First-principles data

single Ni adatom on free-standing monolayer h-BN containing a B monovacancy with its 3 edge atoms substituted by O
functional: rev-vdW-DF2 on r2SCAN+rVV10 geometries
remark: the same calculation in r2SCAN+rVV10 missed its lab check
depth of the deepest binding site below the free-atom energy (positive if bound): 0.55 eV
energy at the global minimum site vs. adatom on the pristine sheet: 0.57 eV

one Se atom on free-standing monolayer h-BN with a divacancy
functional: rev-vdW-DF2 on r2SCAN+rVV10 geometries
remark: barely checked against measurements
energy released on binding the free atom at its most stable site: 5.67 eV
energy relative to an adatom on the pristine sheet (at its deepest site): -5.00 eV

single Cs atom on free-standing graphene with a one-ring six-atom hole
functional: HSE06+rVV10 on r2SCAN+rVV10 geometries
remark: the same calculation in r2SCAN+rVV10 missed its lab check
depth of the deepest binding site below the free-atom energy (positive if bound): 3.12 eV
transition-state energy relative to the isolated atom, for passage through the sheet: -2.68 eV
energy at the global minimum site vs. adatom on the pristine sheet: -1.46 eV
energy at the top of the pass-through path measured from the adatom state on the pristine monolayer: -1.03 eV

NiAl (space group Pm3̄m, #221), Ti–C complex, with Ti substituting for Al and C sitting off-center in the Ni vacancy,, structure type: CsCl, supercell size: 108 sites
functional: RPBE on rescaled r2SCAN geometries
remark: not checked against measurements; the lone C has another site of nearly the same energy; may include binding to the vacancy beside C
maximum binding energy among the configurations examined (attraction positive): 0.832 eV

one Sb atom on suspended single-layer 1H-MoTe₂ with one O substituting for Te on the upper side
functional: RPBE on r2SCAN+rVV10 geometries
remark: the same calculation in r2SCAN+rVV10 missed its lab check
depth of the deepest binding site below the free-atom energy (positive if bound): -0.06 eV
transition-state energy relative to the isolated atom, for passage through the sheet: 2.61 eV
energy at the global minimum site vs. adatom on the pristine sheet: 0.04 eV
energy at the top of the pass-through path measured from the adatom state on the pristine monolayer: 2.60 eV

one Ta atom on free-standing pristine monolayer 1T-TiS2
functional: HSE06+rVV10 on r2SCAN+rVV10 geometries
remark: the same calculation in r2SCAN+rVV10 missed its lab check; a lower state that displaces an atom of the sheet isn't counted
depth of the deepest binding site below the free-atom energy (positive if bound): 7.23 eV

Cu (space group Fm3̄m, #225), Al-Ti complex formed by replacing two Cu atoms with one Al and one Ti, 4.41 Å pair in a 108-site cell, parent sites 4.37 Å apart, 2 host atoms common to both first shells
functional: DFT-r2SCAN
remark: this method missed its lab check on indium's pairs in Cu and Ag
Eb (positive if bound): 0.004 eV

one Pt atom on free-standing monolayer 1T-HfS2 with two S vacancies, one in each face and as close as they can be
functional: RPBE on r2SCAN+rVV10 geometries
remark: the same calculation in r2SCAN+rVV10 missed its lab check
depth of the deepest binding site below the free-atom energy (positive if bound): 6.29 eV
transition-state energy relative to the isolated atom, for passage through the sheet: -4.69 eV
energy at the global minimum site vs. adatom on the pristine sheet: -2.71 eV
energy at the top of the pass-through path measured from the adatom state on the pristine monolayer: -1.11 eV